First-principles data

trigonal HfTi2Se6 in P-31m, trigonal was studied in HSE06+D3(BJ) (remark: doubtful), where its calculated Eg equals 0.33 eV.
A (100)-oriented slab of NbRh5 (~8 Å thick, outermost Nb replaced by Ta) was studied in GGA-PBEsol, where its calculated Eg equals 0.00 eV.